{"compound": "Hf₂Zr₂Hg₂C₃", "space_group": "R3̄m", "method": "DFT-r2SCAN", "heat of formation [eV atom⁻¹]": -0.83}
{"compound": "Sc₁₈Sn₄N₁₇", "space_group": "R3̄m", "method": "r2SCAN+rVV10", "heat of formation [eV atom⁻¹]": -1.98}
{"compound": "Cs₄BeGa₃Ti₃O₁₂(AsO₄)", "space_group": "P1", "method": "DFT-HSE06", "heat of formation [eV atom⁻¹]": -2.36}
{"compound": "ScZr₃Ru₄Te₄", "space_group": "P4̄3m", "method": "DFT-r2SCAN", "heat of formation [eV atom⁻¹]": -0.79}
{"compound": "AgZnF₃", "space_group": "Pnma", "method": "DFT-HSE06", "heat of formation [eV atom⁻¹]": -1.94}
{"compound": "AgFe(CO₃)(SeO₃)", "space_group": "R3", "method": "r2SCAN+U", "heat of formation [eV atom⁻¹]": -1.17}
{"compound": "Ni₃Ga₂Sb", "space_group": "P6/mmm", "method": "DFT (LDA)", "heat of formation [eV atom⁻¹]": -0.35}
{"compound": "molybdenum dinitride", "space_group": "P6̄m2", "method": "DFT-r2SCAN", "heat of formation [eV atom⁻¹]": -0.40}
{"compound": "Na₂ThCl₆", "space_group": "P4₂/mnm", "method": "r2SCAN+rVV10", "heat of formation [eV atom⁻¹]": -2.36}
{"compound": "Cu₁₅Zn₈InSi₈Te₁₆S₁₆", "space_group": "P1", "method": "r2SCANh", "heat of formation [eV atom⁻¹]": -0.44}
{"compound": "Pd₂AlO₆", "space_group": "P2/m", "method": "DFT-r2SCAN", "heat of formation [eV atom⁻¹]": -1.13}
{"compound": "CrFeCo4Si2", "space_group": "P4/mmm", "method": "DFT-r2SCAN", "heat of formation [eV atom⁻¹]": -0.38}
{"compound": "Na₂AgAs", "space_group": "Cmcm", "method": "r2SCAN+rVV10", "heat of formation [eV atom⁻¹]": -0.45}
{"compound": "NiPd15BeBi7", "space_group": "P1", "method": "DFT-r2SCAN", "heat of formation [eV atom⁻¹]": -0.21}
{"compound": "Ca₂MnSnO₆", "space_group": "P2₁/c", "method": "r2SCAN+U", "heat of formation [eV atom⁻¹]": -2.55}
{"compound": "ordered In₀.₅Al₀.₅P", "space_group": "P4₁2₁2", "method": "r2SCAN+rVV10", "heat of formation [eV atom⁻¹]": -0.46}
{"compound": "Mg₆Hf₉N₁₆", "space_group": "P4̄2m", "method": "DFT-HSE06", "heat of formation [eV atom⁻¹]": -1.56}
{"compound": "Ag₃Ni₂O₆", "space_group": "P6₃/mcm", "method": "DFT-r2SCAN", "heat of formation [eV atom⁻¹]": -0.49}
{"compound": "Ga8Si48Te7", "space_group": "R3m", "method": "r2SCAN+D4", "heat of formation [eV atom⁻¹]": -0.05}
{"compound": "Ga₃SeS₂", "space_group": "Cm", "system": "nonmagnetic calculation", "method": "DFT-r2SCAN", "heat of formation [eV atom⁻¹]": -0.74}
{"compound": "TlIn₇P₈", "space_group": "P4̄2m", "method": "r2SCAN+rVV10", "heat of formation [eV atom⁻¹]": -0.28}
{"compound": "Sr5Sn2As6", "space_group": "Pbam", "method": "r2SCAN+rVV10", "heat of formation [eV atom⁻¹]": -1.10}
{"compound": "Cs2Te2", "space_group": "Cmmm", "method": "r2SCAN+rVV10", "heat of formation [eV atom⁻¹]": -1.08}
{"compound": "Ga₂Nb₁₁O₁₈", "space_group": "P1̄", "method": "DFT-r2SCAN", "heat of formation [eV atom⁻¹]": -2.42}